{"compound": "Y5P4Te", "space_group": "Immm", "method": "r2SCAN meta-GGA", "elastic constant (C11) [GPa]": 163, "elastic constant (C12) [GPa]": 27.5, "elastic constant (C13) [GPa]": 66.8, "elastic constant (C22) [GPa]": 198, "elastic constant (C23) [GPa]": 26.8, "elastic constant (C33) [GPa]": 161}
{"compound": "C11b Zr2Pd", "method": "r2SCAN meta-GGA", "elastic constant (C11) [GPa]": 210, "elastic constant (C12) [GPa]": 86.0, "elastic constant (C13) [GPa]": 107, "elastic constant (C33) [GPa]": 155, "elastic constant (C44) [GPa]": 62.8, "elastic constant (C66) [GPa]": 44.8}
{"compound": "Li6Ge2O7", "space_group": "P21/c", "method": "r2SCAN meta-GGA", "elastic constant (C11) [GPa]": 165, "elastic constant (C12) [GPa]": 49.4, "elastic constant (C13) [GPa]": 52.6, "elastic constant (C22) [GPa]": 118, "elastic constant (C23) [GPa]": 56.6, "elastic constant (C33) [GPa]": 146}
{"compound": "NbNiAuAl", "space_group": "P4mm", "method": "r2SCAN meta-GGA", "elastic constant (C11) [GPa]": 215, "elastic constant (C12) [GPa]": 161, "elastic constant (C13) [GPa]": 156, "elastic constant (C33) [GPa]": 230, "elastic constant (C44) [GPa]": 101, "elastic constant (C66) [GPa]": 69.5}